Computed values

HSE06-D3(BJ)//r2SCAN+rVV10 predicts that the reaction O-Zr(NMe2)3* + NH3 → O-Zr(NH2)(NMe2)2* + HNMe2 (co-reactant's ligand exchange; following O-H* + Zr(NMe2)4 → O-Zr(NMe2)3* + HNMe2; the grafted Zr is bonded to one O and one OH of the surface) on α-cristobalite SiO2(101) with 4.9 single silanols per nm² (1.63 nm² cell) (remark: r2SCAN+rVV10 missed its lab check on barriers; a barrierless path may exist; a lower path may exist; other bonds change too) has a reverse barrier height with respect to the products in their adsorbed state of 2.29 eV.
rev-vdW-DF2//r2SCAN+rVV10 predicts that the reaction O-H* + O-MoCl4* → (O)2MoCl3* + HCl (later ligand exchange; following O-H* + MoCl5 → O-MoCl4* + HCl; the grafted Mo is bonded to one O of the surface) on hydroxylated α-Al2O3 substrate, (0001) face, bridging OH site density 15.3 nm⁻² (1.37 nm² cell) (remark: r2SCAN+rVV10 missed its lab check on barriers; other bonds change too) has a reverse barrier height with respect to the products in their adsorbed state of 1.10 eV.
hybrid DFT (HSE06) gives regular Hf-O bonding site near the all-amorphous interface of HfO2 on SiO2 (2.1 Å into the amorphous HfO2 from interface 1, total charge 0, reaction: Hf-O + HF → Hf-F + H-O) (remark: one path at one site in one model; the end is hardly a minimum; not checked against measurements) a reverse barrier of 0.02 eV and an energy difference between final and initial states, E_f − E_i of 1.15 eV.
RPBE//r2SCAN+rVV10 predicts that the reaction SiCl3* + H* → SiCl2* + HCl(g) (elimination from an adsorbed fragment; the group's Cl leaves with the other site's H) at neighbouring atoms of two dimers in one row (Si-SiCl3 and Si-H) on otherwise hydrogen-terminated Si(001) 2x1 surface (2.36 nm² cell) (remark: not checked against measurements; a lower path may exist; the path's product lies well above the lowest) has a reverse barrier height with respect to the products in their adsorbed state of -0.04 eV and an energetic span of the reaction path, desorption included (largest rise from any state to a later one) of 3.08 eV.
HSE06-D3(BJ)//r2SCAN+rVV10 predicts that the etch step (*C)3Si(OH) + H2O(g) → (*C)2Si(OH)2 + *CH (H2O breaking the Si-C back bond) on 4H-SiC(0001) with one OH bonded to every surface silicon atom (0.98 nm² cell) (remark: r2SCAN+rVV10 missed its lab check on barriers; a higher saddle may lie on the way; on the hexagonally stacked one of this polytype's two terraces; the saddle covers only a later part of the step; the saddle covers only part of the step) has a reverse barrier of 1.09 eV.
RPBE//r2SCAN+rVV10 predicts that the reaction CBr4(g) → CBr3* + Br* (dissociative adsorption; CBr3 goes to the As atom and Br to the Ga atom) at two bonded surface atoms (bare Ga and bare As) on GaAs (111)A (clean, 2x2 reconstruction) (1.66 nm² cell) (remark: r2SCAN+rVV10 missed its lab check on barriers; other bonds change too) has a reverse barrier of 0.92 eV.
hybrid DFT (HSE06) predicts that a Ga dangling bond back-bonded to three N atoms near the interface of SiO2 on the polar faces of Al0.25Ga0.75N (0.6 Å into the Al0.25Ga0.75N from interface 1, the metal face, (0001), of Al0.25Ga0.75N against SiO2, total charge 0, reaction: among the atoms of Ga• + HF, a step that breaks O-H and forms O-H) (remark: one path at one site in one model; a more direct path may be much lower; not checked against measurements) has a reverse barrier of 0.75 eV.
rev-vdW-DF2//r2SCAN+rVV10 gives the reaction Ge2H6(g) → GeH3* + GeH3* (dissociative adsorption; GeH3 goes to the Ge atom and GeH3 to the Si atom) at the two atoms of one dimer (bare Si and bare Ge) on otherwise hydrogen-covered Si0.75Ge0.25(001)-(2×1) surface, epitaxially strained to the Si lattice parameter (−1.0%) (2.36 nm² cell) (remark: r2SCAN+rVV10 missed its lab check on barriers; one random arrangement of the alloy; other bonds change too; the product isn't quite the equation's) a reverse barrier of 1.18 eV.